First-principles data

crystal	symmetry	method	net spin moment [Bohr magnetons per atom]
Ca₂SbH	P4/nmm, no. 129	r2SCAN+rVV10	0.00